DFT results

HSE gives neutral Hf on the Nb site in Hf$_5$N$_6$Nb (#155) (48 atoms per supercell) a density of electronic states g(E) within roughly 0.4 eV on either side of the Fermi level of 0.222 states/eV per atom.
r²SCAN-L gives a W dopant on a Zr site in WC-type zirconium monotelluride (1 of 18 replaced) a density of electronic states g(E) within roughly 0.4 eV on either side of the Fermi level of 0.411 states/eV per atom.
SOGGA gives HfTa2NbC4 (Pmm2) a density of electronic states g(E) within roughly 0.4 eV on either side of the Fermi level of 0.315 states/eV per atom.
GGA-PBEsol predicts that AlB2-type HfB2 (P6/mmm) has a density of electronic states g(E) within roughly 0.4 eV on either side of the Fermi level of 0.094 states/eV per atom.
HSE predicts that Pb substituting for In (site 2 of 3) in Pt3In2 (P63/mmc) (1 in 16) has a density of electronic states g(E) within roughly 0.4 eV on either side of the Fermi level of 0.173 states/eV per atom.
r²SCAN gives a neutral Ba vacancy in Au$_3$Ba$_2$BiSn$_4$ (#115) (30 atoms per supercell) a density of electronic states g(E) within roughly 0.4 eV on either side of the Fermi level of 0.381 states/eV per atom.
HSE gives a neutral Si vacancy in Sc$_4$SiTe$_3$ (#13) (32 atoms per supercell) a density of electronic states g(E) within roughly 0.4 eV on either side of the Fermi level of 0.448 states/eV per atom.
BEEF-vdW gives Ag$_2$Au$_4$Cd$_2$Sn (#12) a density of electronic states g(E) within roughly 0.4 eV on either side of the Fermi level of 0.318 states/eV per atom.